Calculated properties

Sc- and Nb-codoped o-HfO2 (Pca2₁), Sc at 12.5% and Nb at 12.5% of the cation sublattice (zero external stress, random alloy modelled by one Hf24Sc4Nb4O64 SQS) was studied in r²SCAN, where its εr^S (static, mean) equals 24.1, its static dielectric constant along the long a axis at fixed strain equals 21.2, its static dielectric tensor component ε22 at constant strain equals 26.1 and its polar-axis (c) static dielectric constant, strain-clamped equals 24.9.
the anatase polymorph of TiO2 with 1 O-site vacancy and substitution of 2 Ti by Dy per 12 formula units (lowest-energy arrangement identified, zero stress, space group P1, ideal anatase setting with a ≤ b, monodomain, clamped (constant-strain) response at 0 K) was studied in r2SCAN+rVV10 with PBEsol's Born charges and ε∞ (remark: this method missed its lab check; the anatase cell is partly reconstructed), where its average static permittivity ⟨εs⟩ equals 30.0, its εs along a equals 26.1, its static dielectric constant along b equals 31.5 and its static εr along c equals 32.3.
Within HSE, the P21/c monoclinic phase of HfO2 with Sc dopants at 6.25% of cation sites and charge-neutralizing O vacancies at 1.56% of sites (zero external stress, random alloy modelled by one Hf30Sc2O63 SQS) is found to have an εr^S (static, mean) of 16.8, an ε_min^S (static, smallest principal value) of 14.4, an intermediate principal static dielectric constant at constant strain of 17.3 and a maximum principal value of the clamped static dielectric tensor (constant strain) of 18.7.
Within r2SCAN+rVV10 with PBEsol's Born charges and ε∞, rutile TiO2 with 1 Ti replaced by Mg and 1 oxygen vacancy in a supercell of 8 formula units (minimum-energy arrangement among those tried, cell and ions relaxed to zero stress, Cm, a ≤ b along the undistorted rutile axes, single-domain state, fixed cell, 0 K) (remark: this method missed its lab check; undoped rutile TiO2 comes out much too soft) is found to have an average static permittivity ⟨εs⟩ of 78.8, an εs along a of 69.1, a static dielectric constant along b of 69.1 and a static εr along c of 98.2.